* Ga2CrMo5 (P-4m2): DFT (r2SCAN) Bader partial charge averaged over Mo sites 0.05 e, Bader partial charge averaged over Cr sites 0.42 e, Bader partial charge averaged over Ga sites -0.33 e
* La2Ni3Ga4Al (P-4m2): DFT (r2SCAN) Im ε_inter at ħω = 3 eV 13, Im ε_inter at ħω = 5 eV 8.5
* SrLaPt (P4/mmm): DFT (r2SCAN) wavelength of the dip in reflectivity 430 nm, reflectance at the dip minimum 29 %
* Fr2NaI (P4/mmm): r2SCAN+rVV10 real part of the dielectric constant at a wavelength of 633 nm -2.9, imaginary permittivity ε″ at 633 nm 2.3
* Ga2Co5Fe (I4/mmm): DFT (r2SCAN) relative change in magnetic moment per unit volumetric strain, (dM/M)/(dV/V) 0.65, bulk modulus 177 GPa
* CdC5ONH5Cl2 (C2/c): r2SCAN+rVV10 magnitude of C_Q(Cl) 12.6 MHz, highest Cl NQR frequency 6.33 MHz
* C13H14Cl2CoN2 (P21/m): r2SCAN+rVV10 incompressibility 12 GPa
* C10H10AuCl5N2 (Ibam): r2SCAN+rVV10 shifted to the HSE06 gap RI at 589 nm (along a) 1.88, b-axis refractive index at 589 nm 2.18, refractive index at 589 nm for light polarized along c 1.82
* Au3SrGe (I4mm): DFT (r2SCAN) real part of the dielectric constant at a wavelength of 633 nm -12, imaginary permittivity ε″ at 633 nm 26
* V2AcCs3O8 (P-3m1): DFT (r2SCAN) V/N 21 A^3/atom
* Cu2Zn3(SO4)2(OH)6·4H2O (P-1): r2SCAN+U per-atom electron population of the occupied S(3p) states 1.2, occupied S 3p band centre relative to the VBM -6.56 eV, per-atom electron population of the occupied O(2p) states 5.1, occupied O 2p band centre relative to the VBM -3.82 eV
* TiPtF6 (C2/m): r2SCAN + SOC bandgap (r2SCAN, SOC included) 1.49 eV
* Ba4SiP4 (P-43n): r2SCAN+rVV10 electron DOS effective mass 3.3 m₀, conduction-band effective DOS at 300 K 1.5e+20 cm⁻³, energy separation between the two lowest conduction bands 0.00 eV, effective mass of holes 1.8 m₀, density of states effective mass of holes 5.7 m₀, N_V (300 K) 3.4e+20 cm⁻³
* C10H18Cl4CoN2O2 (P-1): r2SCAN+rVV10 effective electron mass at 5° to the a direction 26 m₀, m_e* at 4° from b 48 m₀
* CaYB12 (P4/mmm): DFT (r2SCAN) R(450 nm) 29 %, R(550 nm) 20 %, R(633 nm) 13 %, R(650 nm) 12 %
* SnNa4KSb3 (P21/c): r2SCAN+rVV10 electron DOS effective mass 1.3 m₀, conduction-band effective DOS at 300 K 3.9e+19 cm⁻³, energy separation between the two lowest conduction bands 0.00 eV, effective mass of holes 0.74 m₀, density of states effective mass of holes 1.0 m₀, N_V (300 K) 2.5e+19 cm⁻³
* AlGaZnF6 (P312): DFT (r2SCAN) pressure derivative of the band gap -161 meV/GPa, calculated volume deformation potential of the band gap a_V 6.29 eV, calculated hydrostatic deformation potential of the lowest direct gap (dE/d ln V) 5.86 eV, bulk modulus 39.2 GPa
* Mn21Si2C6 (R3): DFT (r2SCAN) g(E_F) 0.52 per eV per atom
* MoHf3Ca3N8 (R-3m): DFT (r2SCAN) incompressibility 171 GPa
* PuLiKCl5 (C2/c): r2SCAN+U per-atom electron population of the occupied K(3p) states 6.0, occupied K 3p band centre relative to the VBM -12.77 eV, per-atom electron population of the occupied Pu(6d) states 1.8, per-atom electron population of the occupied Pu(5f) states 5.2, occupied Pu 5f band centre relative to the VBM -0.55 eV, per-atom electron population of the occupied Cl(3p) states 5.5
* KH2PO4 (monobasic potassium phosphate) (Fdd2): DFT (r2SCAN) per-atom electron population of the occupied K(3p) states 6.0, occupied K 3p band centre relative to the VBM -10.59 eV, per-atom electron population of the occupied H(1s) states 0.4, occupied H 1s band centre relative to the VBM -7.05 eV, per-atom electron population of the occupied P(3p) states 1.1, occupied P 3p band centre relative to the VBM -4.76 eV
* LiC5H3O4N2·H2O (P1): r2SCAN+rVV10 bulk/shear modulus ratio 2.29, v_l 5.00 km s⁻¹, transverse elastic wave velocity v_t 2.63 km s⁻¹, Debye-averaged speed of sound 2.94 km s⁻¹, T_D 419 K, minimum phonon thermal conductivity 1.3 W/(m·K)
* Ti2Ni9Si (P4/mmm): DFT (r2SCAN) partial DOS of Ti 3d states at E_F per eV and Ti atom 0.13, partial DOS of Ni 3d states at E_F per eV and Ni atom 0.13, partial DOS of Si 3p states at E_F per eV and Si atom 0.25
* FeTi3Sb2P6O24 (R3): r2SCAN+U distance between the nearest phosphorus and oxygen atoms 1.51 Å, distance between the nearest titanium and oxygen atoms 1.92 Å, distance between the nearest iron and oxygen atoms 1.99 Å, distance between the nearest antimony and oxygen atoms 2.00 Å